Calculated properties

1. HfGeSiN4 (space group Pm): GLLB-SC electron band mass 0.38 m_0
2. Sc3AlN4 (space group C2/m): GLLB-SC electron band mass 0.38 m_0
3. Ga₃AlP₄ (space group P3m1, trigonal): DFT (PBEsol) electron band mass 0.29 m_0
4. In₂Al₃P₄As (space group R3m, rhombohedral): DFT (PBEsol) electron band mass 0.35 m_0
5. Cs₂AgYF₆ (space group Fm-3m, cubic), using the Cs₂NaYF₆ cell parameters: r2SCAN meta-GGA electron band mass 0.50 m_0
6. CdSnS₂ (space group R3m, rhombohedral): PBE+D3(BJ) electron band mass 0.57 m_0
7. Ga₃AlO₆ (space group Cm, monoclinic), +4.5% shear deformation between [100] and [010]: WC electron band mass 0.26 m_0
8. PbSrPt₂O₆ (space group P-6m2, hexagonal): r2SCAN meta-GGA (remark: doubtful) electron band mass 0.75 m_0